{"compound": "InP", "space_group": "F-43m", "system": "P vacancy at the P core of the perfect 60° dislocation, Burgers vector 1/2⟨110⟩, line along ⟨110⟩, glide plane (111), core structure: glide set, with a 5/7 ring and a single period, one defect per 16.7 Å of line", "method": "DFT-r2SCAN", "distance from the dislocation core center to the most stable site, q = +1 [angstrom]": 1.0}
{"compound": "aluminium nitride (AlN)", "space_group": "P6_3mc, No. 186", "system": "interstitial N at the ⟨a+c⟩ mixed TD, Burgers vector 1/3⟨11-23⟩, line along [0001], glide plane (1-100), lowest core structure found, one defect per 10.0 Å of line", "method": "DFT-r2SCAN", "distance from the dislocation core center to the most stable site, q = -1 [angstrom]": 2.2, "excess Voronoi volume, in the undecorated dislocation core, of the lowest-energy site for defect charge -1 [%]": 6.6}